DFT results

ordered Zr0.5Ti0.5Si (Pmn2_1, No. 31), (010) face, slab thickness = 13.4 Å by PBE+rVV10L (remark: doubtful: it includes the strain energy of another functional's geometry) → surface formation energy 2.72 J m⁻²
GeSiN2O (Cc, No. 9), (010) face, slab thickness = 5.6 Å by DFT-LDA (remark: doubtful: it includes the strain energy of another functional's geometry) → surface formation energy 2.07 J m⁻²
GeSi2N4 (P2_1/m, No. 11), (010) face, slab thickness = 5.9 Å by WC (remark: doubtful: it includes the strain energy of another functional's geometry) → surface formation energy 2.51 J m⁻²
TlNaF2 (R-3m, No. 166), (11-20) face, slab thickness = 7.0 Å by DFT (PBE) (remark: doubtful: it includes the strain energy of another functional's geometry) → surface formation energy 0.15 J m⁻²
CoPtSi4 (R-3m, No. 166), (11-20) face, slab thickness = 5.8 Å by DFT-LDA (remark: doubtful: it includes the strain energy of another functional's geometry) → surface formation energy 1.69 J m⁻²
NbMo2CN2 (P3m1, No. 156), (11-20) face, slab thickness = 5.8 Å by DFT (PBE) → surface formation energy 2.57 J m⁻²
CaPbTe2 (R-3m, No. 166), (11-20) face, slab thickness = 4.5 Å by RPBE (remark: doubtful: it includes the strain energy of another functional's geometry) → surface formation energy 0.20 J m⁻²
ordered Ga0.4Al0.6P0.8As0.2 (R3m, No. 160), (11-20) face, slab thickness = 5.8 Å by PET-OMAD-S (machine-learned potential) → surface formation energy 0.95 J m⁻²
CoRhAl4 (R-3m, No. 166), (11-20) face, slab thickness = 8.1 Å by WC (remark: doubtful: it includes the strain energy of another functional's geometry) → surface formation energy 1.56 J m⁻²
β-sodium thioantimonate, (001) face, slab thickness = 7.1 Å by SevenNet-l3i5+D3(BJ) (machine-learned potential) → surface formation energy 0.40 J m⁻²
rutile CrO2 (P42/mnm), (100) surface, 6.7 Å film by PET-OMat-S (machine-learned potential) → surface formation energy 1.23 J m⁻²
TaW2Mo3 (Cmm2), (010) surface, 9.0 Å film by vdW-DF-cx (remark: doubtful: it includes the strain energy of another functional's geometry) → surface formation energy 3.47 J m⁻²
SnAl2 (P6_222, No. 180), (11-20) face, slab thickness = 11.2 Å by DFT (PBEsol) → surface formation energy 0.59 J m⁻²
wurtzite indium(III) antimonide, (11-20) face, slab thickness = 4.6 Å by rev-vdW-DF2 (remark: doubtful: it includes the strain energy of another functional's geometry) → surface formation energy 0.39 J m⁻²
ordered Cd0.8Zn0.2S0.6Se0.4 (Imm2, No. 44), (100) face, slab thickness = 4.1 Å by DFT (PBEsol) → surface formation energy 0.32 J m⁻²
MgZnO2 (C2/m), (010) surface, 7.5 Å film by MACE-MPA-0+D3(BJ) (machine-learned potential) → surface formation energy 2.18 J m⁻²
LaNiSi (I4_1md, No. 109), (100) face, slab thickness = 6.3 Å by PET-OMat-S (machine-learned potential) → surface formation energy 1.18 J m⁻²
CuPt-ordered GaP0.5As0.5, (11-20) face, slab thickness = 9.7 Å by DFT (r2SCAN) (remark: doubtful: it includes the strain energy of another functional's geometry) → surface formation energy 0.79 J m⁻²
rocksalt yttrium bismuthide (Fm-3m, No. 225), (001) face, slab thickness = 12.7 Å by r2SCAN+rVV10 (remark: doubtful: it includes the strain energy of another functional's geometry) → surface formation energy 0.67 J m⁻²
monoclinic LiYO2, (010) face, slab thickness = 15.2 Å by DFT (PBEsol) → surface formation energy 1.39 J m⁻²
strontium hydride (SrH2) (Fm-3m, No. 225), (111) face, slab thickness = 10.2 Å by DFT (PBEsol) (remark: doubtful: it includes the strain energy of another functional's geometry) → surface formation energy 0.35 J m⁻²
L12 NiAu3, (111) face, slab thickness = 6.8 Å by DFT (PBE) (remark: doubtful: it includes the strain energy of another functional's geometry) → surface formation energy 0.78 J m⁻²
indium monotelluride (InTe) (I4/mcm, No. 140), (101) face, slab thickness = 5.4 Å by DFT (PBEsol) → surface formation energy 0.22 J m⁻²
W6C5 (C2/m, No. 12), (110) face, slab thickness = 13.1 Å by DFT (r2SCAN) (remark: doubtful: it includes the strain energy of another functional's geometry) → surface formation energy 2.22 J m⁻²
CuGaO2 (Pna21), (100) surface, 10.7 Å film by BLYP (remark: doubtful: it includes the strain energy of another functional's geometry) → surface formation energy 0.71 J m⁻²
Cd2AsCl (R3m, No. 160), (11-20) face, slab thickness = 8.8 Å by DFT (PBE) (remark: doubtful: it includes the strain energy of another functional's geometry) → surface formation energy 0.10 J m⁻²
cuprite (dicopper oxide), (111) face, slab thickness = 7.3 Å by PBEsol+U (remark: doubtful: it includes the strain energy of another functional's geometry) → surface formation energy 0.98 J m⁻²
Au3Ag2 (Immm, No. 71), (001) face, slab thickness = 7.2 Å by DFT (PBE) (remark: doubtful: it includes the strain energy of another functional's geometry) → surface formation energy 1.04 J m⁻²
KNa2SbS4 (I-42m, No. 121), (001) face, slab thickness = 3.9 Å by PET-OMat-S (machine-learned potential) → surface formation energy 0.15 J m⁻²
C54 titanium disilicide (Fddd, No. 70), (100) face, slab thickness = 4.8 Å by DFT (PBEsol) → surface formation energy 2.23 J m⁻²
pyrite-type PtBi2 (Pa-3), (001) surface, 13.4 Å film by PET-OMat-S (machine-learned potential) → surface formation energy 0.39 J m⁻²
ordered Mg0.5Zn0.5S0.5Se0.5 (P3m1, No. 156), (11-20) face, slab thickness = 4.1 Å by PBE+U (remark: doubtful: it includes the strain energy of another functional's geometry) → surface formation energy 0.35 J m⁻²